{"formula": "TlCaF3", "sg": "R3c, No. 161", "xc": "r2SCAN, with faces that a learned potential relaxed and DFT didn't", "formation energy of a 5 nm particle, from slabs that a learned potential relaxed and DFT didn't [eV per atom]": -3.196}
{"formula": "SrGaSnH", "sg": "P3m1, No. 156", "xc": "r2SCAN, with faces that a learned potential relaxed and DFT didn't", "formation energy of a 5 nm particle, from slabs that a learned potential relaxed and DFT didn't [eV per atom]": -0.408}
{"formula": "YSF (yttrium fluorosulfide)", "sg": "P-3m1, No. 164", "xc": "r2SCAN, with faces that a learned potential relaxed and DFT didn't", "formation energy of a 5 nm particle, from slabs that a learned potential relaxed and DFT didn't [eV per atom]": -3.162}
{"formula": "Gd2O2(OH)Cl", "sg": "Pm, No. 6", "xc": "r2SCAN, with faces that a learned potential relaxed and DFT didn't", "formation energy of a 5 nm particle, from slabs that a learned potential relaxed and DFT didn't [eV per atom]": -2.926}
{"formula": "Al3BC3", "sg": "P63/mmc, No. 194", "xc": "r2SCAN, with faces that a learned potential relaxed and DFT didn't", "formation energy of a 5 nm particle, from slabs that a learned potential relaxed and DFT didn't [eV per atom]": -0.013}
{"formula": "Ba2ErCu3", "sg": "P3m1, No. 156", "case": "face: (0 0 1)", "xc": "PBEsol, with faces that a learned potential relaxed and DFT didn't", "formation energy of a 5 nm particle, from slabs that a learned potential relaxed and DFT didn't [eV per atom]": 0.085}
{"formula": "GdGaAl", "sg": "P-6m2, No. 187", "case": "face: (0 0 1)", "xc": "r2SCAN, with faces that a learned potential relaxed and DFT didn't", "formation energy of a 5 nm particle, from slabs that a learned potential relaxed and DFT didn't [eV per atom]": -0.400}
{"formula": "Zr2TlN MAX phase", "xc": "r2SCAN, with faces that a learned potential relaxed and DFT didn't", "formation energy of a 5 nm particle, from slabs that a learned potential relaxed and DFT didn't [eV per atom]": -0.852}